When orthorhombic NaO4RhZr in Imma, no. 74 is calculated with r²SCAN, the formation energy from the elements is -2.27 eV/atom.